DFT results

DFT (r2SCAN) gives the Ca2PbO4(1 0 1) surface (#55) a surface energy of 1.05 J/m².

DFT (r2SCAN) gives the Cu2CdO4(1 1 0) surface (#88) a surface energy of 1.39 J/m².